Simulation summary

[r²SCAN] GdCuAl3 (space group #107): Cu–Al nearest-neighbor distance = 2.34 angstrom, Gd–Al nearest-neighbor distance = 3.09 angstrom
[r2SCAN+rVV10] Cs2PbPdCl6 (space group Fm-3m): Pd–Cl nearest-neighbor distance = 2.50 angstrom, Pb–Cl nearest-neighbor distance = 2.79 angstrom, Cs–Cl nearest-neighbor distance = 3.75 angstrom
[r²SCAN] CuAu5Zn8 (space group I-4): Cu–Zn nearest-neighbor distance = 2.48 angstrom, Au–Zn nearest-neighbor distance = 2.58 angstrom
[r²SCAN] K2PdH4 (space group I4/mmm): Pd–H nearest-neighbor distance = 1.65 angstrom, K–H nearest-neighbor distance = 2.84 angstrom
[r²SCAN] La3Ag2Sn4 (space group #12): Ag–Sn nearest-neighbor distance = 2.77 angstrom, La–Ag nearest-neighbor distance = 3.27 angstrom, La–Sn nearest-neighbor distance = 3.30 angstrom
[r²SCAN] Hf6FeZn2 (space group #189): Hf–Fe nearest-neighbor distance = 2.56 angstrom, Hf–Zn nearest-neighbor distance = 2.90 angstrom
[r²SCAN] La2Cu15Al2 (space group #166): NN Cu–Cu separation = 2.46 angstrom, NN Al–Al separation = 2.60 angstrom, La–Cu nearest-neighbor distance = 3.07 angstrom
[r²SCAN] ZrPd5Pt2 (space group #55): Zr–Pd nearest-neighbor distance = 2.77 angstrom, Pd–Pt nearest-neighbor distance = 2.79 angstrom
[r2SCAN+rVV10] Fr2SiTe3 (space group #12): Si–Te nearest-neighbor distance = 2.46 angstrom, Fr–Te nearest-neighbor distance = 3.81 angstrom
[r²SCAN] Fe2Ni2Cu (space group #12): Fe–Ni nearest-neighbor distance = 2.45 angstrom, Ni–Cu nearest-neighbor distance = 2.48 angstrom
[r2SCAN+rVV10] AgSe6I2 (space group #2): NN Se–Se separation = 2.36 angstrom, Ag–Se nearest-neighbor distance = 2.62 angstrom, Ag–I nearest-neighbor distance = 2.85 angstrom
[r²SCAN] La2Rh4Bi3Sb (space group #115): Rh–Bi nearest-neighbor distance = 2.65 angstrom, Rh–Sb nearest-neighbor distance = 2.65 angstrom, La–Rh nearest-neighbor distance = 3.51 angstrom
[r2SCAN+rVV10] C14H13N5O5S (space group P-1): H–N nearest-neighbor distance = 1.03 angstrom, C–H nearest-neighbor distance = 1.08 angstrom, C–O nearest-neighbor distance = 1.22 angstrom, C–N nearest-neighbor distance = 1.34 angstrom, NN C–C separation = 1.38 angstrom, O–S nearest-neighbor distance = 1.44 angstrom
[r2SCAN+rVV10] Sn4Bi2P (space group #166): Sn–P nearest-neighbor distance = 2.84 angstrom, Sn–Bi nearest-neighbor distance = 3.00 angstrom
[r²SCAN] Y2ScCu4Si4 (space group #71): Cu–Si nearest-neighbor distance = 2.40 angstrom, Sc–Si nearest-neighbor distance = 2.85 angstrom, Y–Cu nearest-neighbor distance = 2.90 angstrom
[r2SCAN+rVV10] Cd3AsCl3 (space group #62): Cd–As nearest-neighbor distance = 2.52 angstrom, Cd–Cl nearest-neighbor distance = 2.52 angstrom